## amorphous InGaZnO4 generated with a cooling rate of 270 K/ps, Ga atom (with a share of the trapped electrons; neighbours O at 1.84, 1.96 and 1.99 Å; nearest metal Ga at 2.46 Å; 3.64 Å from the defect) at interstitial H (charge -1; as a hydroxyl; nearest metals Zn at 2.6 Å, In at 2.6 Å, In at 2.7 Å, Ga at 3.0 Å and In at 3.4 Å)
r2SCAN results
remark: a learned potential made the glass; metals trap two of the electrons, and in HSE06 such forms are almost never as stable as charge +1
Δn_s in the atomic sphere relative to the same atom without the defect: 0.12